Computed values

gas-phase reaction of TiI4 with (CH3)3CNH2 to form Ti((CH3)3CNH)I3 by proton transfer and HI elimination
functional: r2SCAN-D4//ωB97X-D3(BJ)
remark: the same calculation in ωB97M-V missed its lab check on activation energies
enthalpy of activation at 298 K (singlet pathway, from separated reactants): 35.2 kJ/mol

gas-phase reaction Si(CH3)3(NHSi(CH3)3) + SiF(OH)(OSiH3)2 → Si(CH3)3(OSiF(OSiH3)2) + Si(CH3)3(NH2), second reactant: a molecular model of a silanol beside a fluoride; surface modeled: silica
functional: PW6B95-D3(BJ)//ωB97X-D3(BJ)
remark: not checked against measurements
enthalpy of activation at 298 K (singlet pathway, from separated reactants): 46.6 kJ/mol

reaction in which gaseous Ir(acac)(CO)2 and SiH2Cl2 swap ligands to produce gaseous IrH(CO)2 and SiHCl2OC(CH3)(CHC(CH3)(O)), acac: acetylacetonate
functional: PW6B95-D3(BJ)//ωB97X-D3(BJ)
remark: not checked against measurements; the saddle lies below the separated products
enthalpy of activation at 298 K (singlet pathway, from separated reactants): 86.9 kJ/mol

NbF4 + HF abstraction channel of the gas-phase H + NbF5 reaction
functional: PW6B95-D3(BJ)//ωB97X-D3(BJ)
remark: the same calculation in ωB97M-V missed its lab check on activation energies
activation enthalpy ΔH‡ at 298 K for the doublet pathway from isolated reactants: 51.8 kJ/mol

gas-phase abstraction Ru(EtCp)(dmpd) + H → Ru(cyclo[C(CHCH3)CHCHCHCH])(dmpd) + H2, dmpd: 2,4-dimethylpentadienyl
functional: r2SCAN-D4//ωB97X-D3(BJ)
remark: the same calculation in ωB97M-V missed its lab check on activation energies
activation enthalpy ΔH‡ at 298 K for the doublet pathway from isolated reactants: -8.6 kJ/mol

gas-phase reaction HfCl3(NHEt) → HfCl3(NH2) + C2H4
functional: PBE0-D3(BJ)
remark: not checked against measurements
ΔH‡ (298 K), one step: 303.6 kJ/mol
single-step entropy of activation, ΔS‡, at 298 K and 1 bar: 2 J/(mol K)

gas-phase reaction Ru(C2H5)Cp(CO)2 + Si(NH2)4 → Ru(NH2)Cp(CO)2 + Si(NH2)3(CH2CH3), second reactant: a molecular model of an amino group; surface modeled: silicon nitride
functional: r2SCAN-D4//ωB97X-D3(BJ)
remark: not checked against measurements; another of the model's groups binds in the highest saddle, which may lie too low; part of the path wasn't followed, so the barrier may be higher
enthalpy of activation at 298 K (singlet pathway, from separated reactants): 204.8 kJ/mol

the gas-phase reaction SiPh(OMe)3 + HF → SiPhF(OMe)2 + MeOH
functional: r2SCAN-D4//PBE0-D3(BJ)
remark: not checked against measurements; the barrier from the reactants' complex may be much higher
HTS − ΣH(separated reactants) at 298 K, one step: 37.5 kJ/mol

the gas-phase reaction BH2(OEt) → BH3 + MeCHO
functional: ωB97M-V//PBE0-D3(BJ)
remark: not checked against measurements; the saddle lies below the separated products
ΔH‡ (298 K), one step: 201.2 kJ/mol
one-step free-energy barrier, ΔG‡, at T = 298 K and p = 1 bar: 201 kJ/mol
one-step free-energy barrier, ΔG‡, at T = 500 K and p = 1 bar: 200 kJ/mol
one-step free-energy barrier, ΔG‡, at T = 700 K and p = 1 bar: 200 kJ/mol

gas-phase protolysis Ir(acac)(CO)2 + HI → IrI(CO)2 + Hacac, Hacac: acetylacetone (enol), acac: acetylacetonate
functional: PBE0-D3(BJ)//ωB97X-D3(BJ)
remark: the same calculation in ωB97M-V missed its lab check on activation energies; the saddle lies below the separated products
enthalpy of activation at 298 K (singlet pathway, from separated reactants): 45.3 kJ/mol

gas-phase reaction SiBr4 + HF → SiFBr3 + HBr
functional: CCSD(T)//PBE0-D3(BJ)
remark: not checked against measurements; the barrier from the reactants' complex may be much higher
HTS − ΣH(separated reactants) at 298 K, one step: 134.5 kJ/mol

the gas-phase reaction MoCl5 + SiF(OH)(OSiH3)2 → Mo(OSiF(OSiH3)2)Cl4 + HCl, second reactant: a molecular model of a silanol beside a fluoride; surface modeled: silica
functional: PW6B95-D3(BJ)//ωB97X-D3(BJ)
remark: not checked against measurements
activation enthalpy ΔH‡ at 298 K for the doublet pathway from isolated reactants: -3.9 kJ/mol

gas-phase reaction Sc(MeCp)3 → Sc(cyclo[C(CH2)CHCHCHCH])(MeCp) + MeCpH, MeCpH: 1-methylcyclopentadiene
functional: RPBE//PBE0-D3(BJ)
remark: the same calculation in ωB97M-V missed its lab check on main-group barriers; a bond opens before this saddle, over an unknown barrier
enthalpy of activation at 298 K for a single step: 147.7 kJ/mol

gas-phase reaction In(iPr)Cl2 → InHCl2 + propene
functional: r2SCAN-D4//PBE0-D3(BJ)
remark: not checked against measurements
ΔH‡ (298 K), one step: 196.2 kJ/mol

gas-phase reaction TaEt5 → TaHEt4 + C2H4
functional: ωB97M(2)//ωB97M-V
remark: not checked against measurements; the saddle lies below the separated products
ΔH‡ (298 K), one step: 97.2 kJ/mol

gas-phase reaction MoCpEt(CO)3 + NH3 → MoEt(NH2)(CO)3 + CpH
functional: r2SCAN-D4//PBE0-D3(BJ)
remark: not checked against measurements; the saddle lies below the separated products; the barrier from the reactants' complex may be much higher
HTS − ΣH(separated reactants) at 298 K, one step: 160.7 kJ/mol

gas-phase reaction TiF4 + H2 → TiHF3 + HF
functional: PBE0-D3(BJ)
remark: not checked against measurements; the saddle lies below the separated products
HTS − ΣH(separated reactants) at 298 K, one step: 170.1 kJ/mol
ΔS^‡ of the elementary step at 298 K and 1 bar, vs. separated reactants: -99 J/(mol K)

homogeneous gas reaction in which CuCl and SiH(CH3)3 swap ligands to yield CuH and SiCl(CH3)3
functional: PW6B95-D3(BJ)//ωB97X-D3(BJ)
remark: not checked against measurements; the saddle lies below the separated products
enthalpy of activation at 298 K (singlet pathway, from separated reactants): -7.2 kJ/mol

the gas-phase reaction SiH2Me2 + HF → SiH2MeF + CH4
functional: PBE0-D3(BJ)
remark: not checked against measurements; the barrier from the reactants' complex may be much higher
HTS − ΣH(separated reactants) at 298 K, one step: 134.3 kJ/mol
ΔS^‡ of the elementary step at 298 K and 1 bar, vs. separated reactants: -134 J/(mol K)

gas-phase reaction Y(OMe)3 + H2O → Y(OH)(OMe)2 + MeOH
functional: ωB97M-V//PBE0-D3(BJ)
remark: not checked against measurements; the saddle lies below the separated products; the reactants first form a complex; the barrier from the reactants' complex may be much higher
HTS − ΣH(separated reactants) at 298 K, one step: -75.6 kJ/mol
one-step free-energy barrier at T = 298 K and p = 1 bar, measured from the isolated reactants: -28 kJ/mol
one-step free-energy barrier at T = 500 K and p = 1 bar, measured from the isolated reactants: 6 kJ/mol
one-step free-energy barrier at T = 700 K and p = 1 bar, measured from the isolated reactants: 39 kJ/mol

gas-phase reaction CoCp(CO) + Si(OH)(CH3)(OSiH3)2 → CoH(OSi(CH3)(OSiH3)2)Cp(CO), second reactant: a molecular model of a silanol beside a methyl; surface modeled: a low-k organosilicate
functional: ωB97M-V//ωB97X-D3(BJ)
remark: not checked against measurements
ΔH‡(298 K) relative to separated reactants on the triplet surface: 112.7 kJ/mol

reaction of AlH(CH3)2 with SiH2Cl2 to form AlH(SiHCl2)(CH3) and CH4 in the gas phase
functional: PW6B95-D3(BJ)//ωB97X-D3(BJ)
remark: not checked against measurements
enthalpy of activation at 298 K (singlet pathway, from separated reactants): 115.2 kJ/mol

gas-phase reaction SiI3N(C(CH3)(NCH(CH3)2))(CH(CH3)2) → CH3CH(CH3)NC(CH3)NC(CH3)CH3 + SiHI3
functional: ωB97M(2)//PBE0-D3(BJ)
remark: the same calculation in ωB97M-V missed its lab check on main-group barriers
enthalpy of activation at 298 K for a single step: 212.9 kJ/mol

gas-phase reaction AsH2(NHMe) → AsH + MeNH2
functional: CCSD(T)//PBE0-D3(BJ)
remark: not checked against measurements; the products need a change of spin
ΔH‡ (298 K), one step: 186.5 kJ/mol

the gas-phase reaction cyclo[C(CH3)CH2CH2CH2CH] → cyclo[C(CH3)CHCH2CHCH] + H2
functional: r2SCAN+rVV10//PBE0-D3(BJ)
remark: the same calculation in ωB97M-V missed its lab check on main-group barriers
enthalpy of activation at 298 K for a single step: 221.1 kJ/mol

gas-phase reaction SiH2Me2 + NH3 → SiH2Me(NH2) + CH4
functional: CCSD(T)//PBE0-D3(BJ)
remark: not checked against measurements; the barrier from the reactants' complex may be much higher
HTS − ΣH(separated reactants) at 298 K, one step: 212.3 kJ/mol

gas-phase reaction Ti(NHEt)(NMe2)3 → TiH(NMe2)3 + HN=CHMe
functional: ωB97M(2)//PBE0-D3(BJ)
remark: not checked against measurements; the saddle lies below the separated products
ΔH‡ (298 K), one step: 175.3 kJ/mol

gas-phase reaction Al(N(CH3)2)(C2H5)2 → AlH(N(CH3)2)(C2H5) + C2H4
functional: ωB97M(2)//PBE0-D3(BJ)
remark: the same calculation in ωB97M-V missed its lab check on main-group barriers
enthalpy of activation at 298 K for a single step: 166.1 kJ/mol

gas-phase reaction HfCpCl3 + Si(OH)(OSiH3)3 → Hf(OSi(OSiH3)3)Cl3 + CpH, second reactant: a molecular model of a lone silanol; surface modeled: silica
functional: ωB97M-V//ωB97X-D3(BJ)
remark: not checked against measurements; another of the model's groups binds in the highest saddle, which may lie too low
enthalpy of activation at 298 K (singlet pathway, from separated reactants): 46.7 kJ/mol

gas-phase reaction SeH(iBu) → SeH2 + Me2C=CH2
functional: PBE0-D3(BJ)
remark: not checked against measurements
ΔH‡ (298 K), one step: 253.0 kJ/mol
single-step entropy of activation, ΔS‡, at 298 K and 1 bar: 15 J/(mol K)

the gas-phase oxidative addition Ru(C2H5)Cp(CO) + SiH2Cl2 → Ru(SiH2Cl)(C2H5)CpCl(CO)
functional: r2SCAN-D4//ωB97X-D3(BJ)
remark: the same calculation in ωB97M-V missed its lab check on activation energies; part of the path wasn't followed, so the barrier may be higher
enthalpy of activation at 298 K (singlet pathway, from separated reactants): 6.7 kJ/mol

gas-phase reaction Rh(Me-amd)(CO)2 + NH3 → Rh(NH2)(CO)2 + HMe-amd, Me-amd: N,N'-dimethylacetamidinato
functional: ωB97M-V//PBE0-D3(BJ)
remark: not checked against measurements; the saddle lies below the separated products; the reactants first form a complex; the barrier from the reactants' complex may be much higher
HTS − ΣH(separated reactants) at 298 K, one step: -9.2 kJ/mol
one-step free-energy barrier at T = 298 K and p = 1 bar, measured from the isolated reactants: 42 kJ/mol
one-step free-energy barrier at T = 500 K and p = 1 bar, measured from the isolated reactants: 75 kJ/mol
one-step free-energy barrier at T = 700 K and p = 1 bar, measured from the isolated reactants: 108 kJ/mol